amorphous La₂Hf₂O₇ network, reaction La-O + HF → La-F + H-O of one molecule with one La-O bond, lowest identified by screening such bonds
functional: PBE0-D3(BJ) on r2SCAN+rVV10 geometries
remark: the same calculation in r2SCAN+rVV10 missed its lab check on reaction energies; a learned potential made the glass; the search is unsure in glasses with a metal
net reaction energy E_rxn (reference: molecule in vacuum and empty glass matrix, negative values favorable): -2.07 eV

Ru-site Zn in amorphous Ru₅₀Ti₅₀, unweighted average over sites
functional: r2SCAN
remark: not checked against measurements; a learned potential made the glass
substitutional formation energy referenced to bulk Zn and bulk Ru: 0.19 eV

alpha-aluminium oxide (space group R3̄c), hafnium on the aluminum site neighboring hydrogen at an interstitial site (Hf_Al–Hᵢ), net magnetization 0 μB (q = +2), 1 μB (q = +1), metastable geometry for q = +1
functional: HSE06
remark: one charge is never the lowest (negative U); the pair isn't bound at some charges
(+2/+1) CTL above the VBM: 6.66 eV
(+2/+1) CTL below the CBM: 1.45 eV

rutile TiO2 (space group P42/mnm), Pt on Ti's site, charge 0
functional: r2SCAN
q_Bader(O) averaged over 6 atoms 2.0 Å from the defect center: -1.04 e
q_Bader(Ti) averaged over 2 atoms 3.0 Å from the defect center: 2.34 e
q_Bader(O) averaged over 4 atoms 3.5 Å from the defect center: -1.17 e
q_Bader(O) averaged over 3 atoms 3.6 Å from the defect center: -1.17 e
q_Bader(Ti) averaged over 2 atoms 3.6 Å from the defect center: 2.33 e

hydroxylated monoclinic HfO2(001), with 7.6 bridging OH per nm², band of the antisymmetric Hf-O stretch of OH bonded to two Hf (3 modes per cell) at the reacting site after the step O-H* + HfCl4 → O-HfCl3* + HCl, 1.1 nm² cell
functional: r2SCAN+rVV10
remark: such values missed their lab check in r2SCAN+rVV10; the product may have lower forms; less sure, as it couples to atoms that were held
harmonic freq. (intensity-weighted avg.): 553 1/cm
vibrational wavenumber in the harmonic approximation with hydrogen exchanged for deuterium: 533 1/cm

wurtzite zinc monoxide (space group P6₃mc), copper on the zinc site (Cu_Zn), charge state +1, 2 unpaired electrons
functional: r2SCAN
off-center displacement of Cu: 0.06 angstrom

F-43m SiGe with [S_Ge] = 1.5×10²¹ cm⁻³ (6.25% of Ge sites), ordered-alloy model without spin-orbit coupling, periodic arrangement of neutral dopant atoms, undoped bulk r2SCAN cell dimensions
functional: TASK on r2SCAN geometries
remark: not checked against measurements; its carriers are neither clearly free nor bound
VBM energy of the doped crystal relative to the pristine VBM, after alignment at the host cores: -0.213 eV
unfolded spectral weight of the valence band maximum: 92 %
S contribution to the valence band maximum: 2.9 %

180°-twisted heterobilayer of MgBr₂ atop ZrSe₂ sliding from the stacking sequence AbC AcB to AbC BaC, anion positions in capital letters, lowest plane first, strained to remove the lattice mismatch
functional: r2SCAN+rVV10
remark: not checked against measurements
energy barrier for layer sliding, leaving AbC AcB stacking: 15.97 meV per unit cell
area-normalised sliding barrier from the AbC AcB stacking: 1.276 meV/Å^2
energy barrier for layer sliding, leaving AbC BaC stacking: 8.18 meV per unit cell
max. interlayer shear stress τ_max leaving AbC AcB stacking order: 270 MPa